Crystal & Space group & expt. & Theory & Remark & Result \\
\hline
δ-Y2S3 & P21/m, No. 11 & refractive index = 2.61 (at 589 nm) & r2SCAN meta-GGA & - & electronic contribution to the dielectric constant 5.95; ionic permittivity 9.17; refractive index n 2.44; birefringence magnitude 0.015; normal-incidence reflectance below the band gap 0.175; clamped-ion polarisability 17.8 Å³ per formula unit \\
tetragonal Mn3Ta2O8 & I41/a, No. 88 & - & HSE06 hybrid DFT & - & electronic contribution to the dielectric constant 4.44; refractive index n 2.11; birefringence magnitude 0.021; normal-incidence reflectance below the band gap 0.127; clamped-ion polarisability 19.9 Å³ per formula unit \\
BaCa(CO3)2 & P321 & refractive index = 1.672 (paralstonite, at 589 nm, in the basal plane) & r2SCAN meta-GGA & - & electronic contribution to the dielectric constant 2.69; ionic permittivity 4.89; refractive index n 1.64; birefringence magnitude 0.147; normal-incidence reflectance below the band gap 0.059; clamped-ion polarisability 11.5 Å³ per formula unit \\
Cu4SnP10 & R3m & - & HSE06 hybrid DFT & - & electronic contribution to the dielectric constant 12.1; refractive index n 3.48; birefringence magnitude 0.150; normal-incidence reflectance below the band gap 0.307; clamped-ion polarisability 51.1 Å³ per formula unit \\
Rb2Mn3Se4 & Ibam & - & HSE06 hybrid DFT & - & electronic contribution to the dielectric constant 4.53; refractive index n 2.13; birefringence magnitude 0.146; normal-incidence reflectance below the band gap 0.130; clamped-ion polarisability 31.4 Å³ per formula unit \\
MnIn(BO3)2 & P-1 & - & HSE06 hybrid DFT & - & electronic contribution to the dielectric constant 3.77; refractive index n 1.94; birefringence magnitude 0.230; normal-incidence reflectance below the band gap 0.103; clamped-ion polarisability 11.2 Å³ per formula unit \\
cubic Pd2Sc2O7 & Fd-3m, No. 227 & - & HSE06 hybrid DFT & - & electronic contribution to the dielectric constant 7.21; refractive index n 2.68; birefringence magnitude 0.000; normal-incidence reflectance below the band gap 0.209; clamped-ion polarisability 19.0 Å³ per formula unit \\
Co(O2)F2 & P2/c & - & HSE06 hybrid DFT & - & electronic contribution to the dielectric constant 2.07; refractive index n 1.44; birefringence magnitude 0.015; normal-incidence reflectance below the band gap 0.032; clamped-ion polarisability 4.27 Å³ per formula unit \\
triclinic CsHIF7 & P-1, No. 2 & - & HSE06 hybrid DFT & - & electronic contribution to the dielectric constant 2.17; refractive index n 1.47; birefringence magnitude 0.030; normal-incidence reflectance below the band gap 0.037; clamped-ion polarisability 11.1 Å³ per formula unit \\
orthorhombic La2MgO4 & Cmce, No. 64 & - & HSE06 hybrid DFT & - & electronic contribution to the dielectric constant 4.19; refractive index n 2.05; birefringence magnitude 0.100; normal-incidence reflectance below the band gap 0.118; clamped-ion polarisability 11.8 Å³ per formula unit \\
orthorhombic BaIn2Te2S2 & Cccm, No. 66 & - & HSE06 hybrid DFT & - & electronic contribution to the dielectric constant 5.91; refractive index n 2.43; birefringence magnitude 0.509; normal-incidence reflectance below the band gap 0.174; clamped-ion polarisability 34.6 Å³ per formula unit \\
Bi2ScAlO6 & P21/c & - & HSE06 hybrid DFT & - & electronic contribution to the dielectric constant 5.78; refractive index n 2.40; birefringence magnitude 0.056; normal-incidence reflectance below the band gap 0.170; clamped-ion polarisability 17.5 Å³ per formula unit \\
tetragonal LuBiO4 & I41/a, No. 88 & - & HSE06 hybrid DFT & - & electronic contribution to the dielectric constant 5.10; refractive index n 2.26; birefringence magnitude 0.094; normal-incidence reflectance below the band gap 0.149; clamped-ion polarisability 10.5 Å³ per formula unit \\
tetragonal AgO & - & - & r2SCAN meta-GGA & - & electronic contribution to the dielectric constant 17.7; ionic permittivity 3.97; refractive index n 4.21; birefringence magnitude 1.394; normal-incidence reflectance below the band gap 0.379; clamped-ion polarisability 5.44 Å³ per formula unit \\
Ba3BiFe2O8 & P-3m1 & - & r2SCAN+U and HSE06 & has imaginary modes & electronic contribution to the dielectric constant 5.29; refractive index n 2.30; birefringence magnitude 0.051; normal-incidence reflectance below the band gap 0.155; clamped-ion polarisability 32.9 Å³ per formula unit; maximum polar-mode LO frequency ωLO 832 1/cm \\
monoclinic CaBiGaO5 & C2/c, No. 15 & - & HSE06 hybrid DFT & - & electronic contribution to the dielectric constant 3.93; refractive index n 1.98; birefringence magnitude 0.042; normal-incidence reflectance below the band gap 0.108; clamped-ion polarisability 12.9 Å³ per formula unit \\